Simulation summary

## lanthanum(III) selenide in R-3c
hybrid DFT (HSE06) results
theoretical smallest direct band-gap energy Eg,dir: 3.22 eV
bandgap calculated with spin–orbit coupling (SOC): 3.04 eV
lab value: La2Se3 (I-43d): band gap = 2.3 eV

## CsK2V3F12 in P-1
r2SCAN+U results
theoretical smallest direct band-gap energy Eg,dir: 1.69 eV

## SrPdO2 in Cmcm
DFT (r2SCAN) results
theoretical smallest direct band-gap energy Eg,dir: 1.31 eV

## Rb3Y3SnS8 in R-3m
hybrid DFT (HSE06) results
theoretical smallest direct band-gap energy Eg,dir: 1.64 eV
bandgap calculated with spin–orbit coupling (SOC): 1.60 eV
theoretical lowest direct energy gap with spin–orbit effects: 1.60 eV

## LiGeSbTe3 in P3m1
hybrid DFT (HSE06) results
theoretical smallest direct band-gap energy Eg,dir: 1.19 eV
bandgap calculated with spin–orbit coupling (SOC): 0.64 eV
theoretical lowest direct energy gap with spin–orbit effects: 0.74 eV

## Cs2Ca2InCl7 in I4/mmm
hybrid DFT (HSE06) results
theoretical smallest direct band-gap energy Eg,dir: 5.37 eV
bandgap calculated with spin–orbit coupling (SOC): 5.25 eV

## Tl2ZnGeS4 in I-42m
hybrid DFT (HSE06) results
theoretical smallest direct band-gap energy Eg,dir: 1.24 eV
bandgap calculated with spin–orbit coupling (SOC): 1.03 eV
theoretical lowest direct energy gap with spin–orbit effects: 1.03 eV

## Li3AlAs2 in Ibam
DFT (r2SCAN) results
theoretical smallest direct band-gap energy Eg,dir: 1.85 eV

## LiTaRuSi in F-43m
DFT (r2SCAN) results
theoretical smallest direct band-gap energy Eg,dir: 1.86 eV
bandgap calculated with spin–orbit coupling (SOC): 0.72 eV

## Ho4N2S3 in C2/m
DFT (r2SCAN) results
remark: 4f levels left out
theoretical smallest direct band-gap energy Eg,dir: 1.76 eV

## Gd6FeCl10 in P-1
r2SCAN+rVV10 results
theoretical smallest direct band-gap energy Eg,dir: 0.53 eV

## gallium arsenate in I-4
hybrid DFT (HSE06) results
theoretical smallest direct band-gap energy Eg,dir: 6.03 eV
bandgap calculated with spin–orbit coupling (SOC): 5.69 eV